Simulation summary

Crystal; Method; Result
Cr adatom on Ni(111); RPBE; "minimum adatom–Ni distance in the ground-state adsorption geometry 2.47 Å; vertical adatom height in the most favourable adsorption site, referenced to the clean surface's outermost atom 1.99 Å; Bader charge q in the most favorable site 0.56 e; adatom local spin magnetic moment, magnitude, by Hirshfeld analysis at the energetically most favourable site 4.26 Bohr magnetons; hcp versus fcc hollow energy difference, hcp minus fcc 0.009 eV"
a single P adatom on bare NiAl(110); r2SCAN+rVV10; "minimum adatom–Ni distance in the ground-state adsorption geometry 2.21 Å; vertical adatom height in the most favourable adsorption site, referenced to the clean surface's outermost atom 1.36 Å; Bader charge q in the most favorable site -1.14 e; adatom local spin magnetic moment, magnitude, by Hirshfeld analysis at the energetically most favourable site 0.00 Bohr magnetons"